DFT results

r²SCAN gives the barium titanium oxide Ba2TiO4 (space group No. 14) a clamped-ion dielectric permittivity ε(∞) of 3.64, a lowest Γ-point optical vibrational wavenumber of 47 1/cm, a highest Γ-point phonon frequency including LO–TO splitting of 825 1/cm and a mean polar phonon frequency of 129 1/cm.

Boltzmann equation in PBEsol predicts that Ga4GeSb2Te (space group I-42m) (temperature: 300) (remark: without scattering by electrons) has an average lattice thermal conductivity at 300 K from the Boltzmann transport equation (PBEsol) of 11.82 W/m-K, a lattice thermal conductivity along the least conductive direction at 300 K (BTE, PBEsol) of 11.33 W/m-K and a κ_L,max/κ_L,min at 300 K from the PBEsol phonon BTE of 1.07.

r2SCAN+rVV10 gives MgZnS2 (space group Pna21) (temperature: 300) a r2SCAN-BTE phonon thermal conductivity at 300 K, maximised over all directions of 13.69 W/m-K, an isotopically pure average lattice thermal conductivity at 300 K (r2SCAN, BTE) of 13.19 W/m-K, a relative weight of four-phonon processes in the scattering of heat-conducting phonons at 300 K (r2SCAN Boltzmann transport) of 8.6 %, a phonon mean free path at 50% cumulative lattice thermal conductivity at 300 K (BTE, r2SCAN) of 171.8 nm, a lattice thermal conductivity κ_a at 300 K from r2SCAN BTE calculations of 12.01 W/m-K and a component of the lattice thermal conductivity tensor along b at 300 K (DFT-r2SCAN, BTE) of 12.59 W/m-K.

r2SCAN+rVV10 predicts that the palladium selenide Pd3Se2 (space group No. 155) (wavelength: 550, thickness: 10) has a b* color value (+ yellow, − blue) of 7, a C* of 8, a flat-surface absorptance averaged over the solar spectrum of 39 %, a luminous transmittance in daylight (10 nm film) of 30 %, a bandwidth of hyperbolic dispersion of 0.00 eV and a polarization-dependent reflectance difference (550 nm) of 1 points.

r²SCAN predicts that ordered Mg0.2Zn0.8Se (space group No. 82) has an atomic volume of 23.4 Å³/atom.

r²SCAN predicts that the (021) surface of Cu3In (space group Pmmn) has a surface formation energy of 1.05 J/m2.

r²SCAN gives AuTl2Sn3 (space group Cm) an incompressibility of 40 GPa.

derived from AMSET without the carriers' screening of phonons (r2SCAN's bands fitted to HSE06's, with spin-orbit coupling), and from the phonons' Boltzmann equation (r2SCAN) gives BeCu2SiS4 (space group No. 121) a maximum n-type thermoelectric figure of merit at 600 K (κ_L scaled from 300 K) of 0.264.

r2SCAN+rVV10 predicts that BeIn2Te4 (space group I-4) has an incompressibility of 34 GPa.

r2SCAN+rVV10 predicts that the lead tin telluride PbSnTe2 (space group No. 166) has an atomic volume of 33.1 Å³/atom.

r2SCAN+rVV10 gives the (001) surface of MgV8O20 (space group Pm) a surface formation energy of 0.24 J/m2.

r2SCAN+rVV10 predicts that ScTi2Co3 intermetallic (space group No. 123) has a bandwidth of hyperbolic dispersion of 0.00 eV, a C* of 4, a L* of 76, a CIE a* of -1, a b* color value (+ yellow, − blue) of -4 and a lowest plasma energy ħω_p over all polarisations of 3.16 eV.

r²SCAN predicts that Ba2In2O5 (space group Ima2) (remark: or more) has a highest hole effective mass in any crystal direction of 50 m0.

r²SCAN gives the aluminum arsenide AlAs an incompressibility of 76 GPa. Measurements on AlAs (F-43m) find a bulk modulus of 77 GPa (zincblende).

r²SCAN predicts that a (110) slab of palladium telluride PdTe5 (space group No. 10) has a surface formation energy of 0.19 J/m2.

r2SCAN+rVV10 gives cubic TiC a net magnetization of 0.00 μB/atom.

r2SCAN+rVV10 predicts that the (021) surface of Hg2SiF5 (space group Cm) has a surface formation energy of 0.19 J/m2.

Eliashberg theory (on r2SCAN's linear response, with PBEsol's spin-orbit correction) predicts that Sc5Ir3 intermetallic (space group No. 193) has a γ (r2SCAN, with SOC correction if any) of 18.17 mJ/(mol K²), a superconducting transition temperature from anisotropic Eliashberg theory in r2SCAN, including any correction for spin-orbit coupling of 0.9 K, a total EPC strength of 0.54, a r2SCAN superconducting transition temperature from isotropic Eliashberg theory including any spin-orbit correction of 0.9 K, a r2SCAN London penetration depth λ_L in the clean limit, including any SOC correction of 136 nm and a ξ_0 (clean limit, r2SCAN + any SOC correction) of 184 nm.

r2SCAN+rVV10 gives PdNaPS4 (space group No. 140) a shear modulus of 15 GPa and an elastic modulus (E) of 39 GPa.

r²SCAN predicts that ThPtAl intermetallic (space group No. 189) has a formation energy from the elements of -1.16 eV per atom.

HSE06 gives MgCu2SiTe4 (space group No. 121) a calculated band gap of 1.56 eV.

r2SCAN+rVV10 gives Mn2Sr2Sb2O (space group No. 194) a largest atomic magnetic moment of 3.59 μ_B, a μ_0M_s of 0.00 T and an energy advantage of parallel spin alignment over the best alternative arrangement of -158 meV per magnetic atom.

r2SCAN+U+rVV10 predicts that O1-NiO2 (space group No. 164) has a lattice thermal conductivity along the a axis at 300 K from the Boltzmann transport equation with r2SCAN+U of 416.44 W/m-K, a κ_lat,b (300 K, BTE, r²SCAN+U) of 416.44 W/m-K, a c-axis lattice thermal conductivity at 300 K from the Boltzmann transport equation with r2SCAN+U of 5.38 W/m-K, a four-phonon contribution to the total scattering rate of heat-carrying phonons at 300 K (BTE, r2SCAN+U) of 2.7 %, a thermal-conductivity-weighted median phonon mean free path Λ_50 at 300 K (Boltzmann transport, r2SCAN with Hubbard U) of 199.5 nm and an orientation-averaged κ_ph at 300 K with all elements monoisotopic (Boltzmann transport, r2SCAN with a Hubbard U correction) of 340.46 W/m-K.

r²SCAN gives a (201) slab of vanadium carbide V5C2 (space group No. 12) a surface formation energy of 2.99 J/m2.

r²SCAN gives a (210) slab of iron boride FeB2 (space group No. 62) (treated as non-magnetic) an E_vac − E_F of 4.60 eV.

r2SCAN+rVV10 predicts that Tm3NiRhIn4 (space group P-6) has an atomic volume of 21.0 Å³/atom.

r²SCAN gives a (31-2) slab of Ti5Os intermetallic (space group No. 12) a surface formation energy of 2.21 J/m2.

r²SCAN predicts that L12 Fe3Ge has a ρ of 8.11 g/cm³, a formation energy with respect to competing phases of -17 meV atom⁻¹, an E_coh of 4.54 eV per atom and a N(E_F) of 0.35 per eV per atom.

isotropic Eliashberg theory in r2SCAN predicts that TiGaAl2 intermetallic (space group No. 139) has a r2SCAN superconducting transition temperature from isotropic Eliashberg theory including any spin-orbit correction of 0.0 K.

the Boltzmann equation for a metal (on r2SCAN's electron-phonon coupling, with PBEsol's spin-orbit correction) gives Y3Hf2N4 (space group C2/m) an electron MFP at 300 K (r²SCAN, incl. SOC correction if any) of 5.9 nm, a ρ_ph(300 K) of 58.83 μΩ-cm, an electrical resistivity of a square nanowire 8 nm wide at 300 K (r2SCAN, with any SOC correction) of 66.9 μΩ-cm, an electron transport relaxation time τ_tr at 300 K (Drude model, r2SCAN, incl. any SOC correction) of 10.8 fs, a maximum-to-minimum directional resistivity ratio from r2SCAN with any spin-orbit coupling correction of 2.39 and an electrical resistivity due to phonon scattering at 300 K in the direction of highest conductivity (r²SCAN plus any spin-orbit coupling correction) of 41.68 μΩ-cm.

r2SCAN+rVV10 gives ordered Mg0.5Cd0.25Zn0.25S (space group No. 121) a lattice thermal conductivity κ_a at 300 K from r2SCAN BTE calculations of 10.53 W/m-K, a component of the lattice thermal conductivity tensor along b at 300 K (DFT-r2SCAN, BTE) of 10.53 W/m-K, a c-axis phonon thermal conductivity κ_ph at T = 300 K (Boltzmann transport equation, r²SCAN meta-GGA) of 7.90 W/m-K, a phonon mean free path at 50% cumulative lattice thermal conductivity at 300 K (BTE, r2SCAN) of 133.4 nm, an isotopically pure average lattice thermal conductivity at 300 K (r2SCAN, BTE) of 9.93 W/m-K and a relative weight of four-phonon processes in the scattering of heat-conducting phonons at 300 K (r2SCAN Boltzmann transport) of 11.2 %.

Boltzmann equation in r2SCAN+U predicts that paramelaconite (Cu4O3) (remark: without scattering by spins) has a ratio of κ_ph along the most conductive direction to that along the least conductive (300 K, Boltzmann equation, r²SCAN+U) of 1.36, a lattice thermal conductivity along the least conductive direction at 300 K (BTE, r2SCAN+U) of 12.51 W/m-K and an orientation-averaged phonon thermal conductivity at T = 300 K from r²SCAN+U Boltzmann transport calculations of 15.49 W/m-K.